compound  space group  case  theory  lowest zone-center optical phonon frequency (negative if imaginary) [cm^-1]
tetragonal LaY₂O₄I  P4/mmm, #123  on the lattice of LaSb2O4I  r²SCAN  16.65
orthorhombic TiTaWMo  Pmmm, #47  -  PET-MAD-S 1.6 (machine-learned potential)  116.0
tetragonal Ta₂VMo₃  P4/mmm, #123  -  PET-OMat-S (machine-learned potential)  62.96
In3GaP3As  Amm2  +3% biaxial strain in the (001) plane, other dimensions held  SevenNet-0 (machine-learned potential)  62.97
rhombohedral Al₅P₃AsSb  R3m, #160  -  r²SCAN  51.06
tetragonal Ir₂ZnAl  P4/mmm, #123  -  vdW-DF3-opt2  105.7
rhombohedral Mg₃AlGaSe₆  R3m, #160  +3% uniaxial strain along [1-100], other dimensions held  rVV10  20.34
Hg3ZnS3Te  Pm  -  r²SCAN  21.79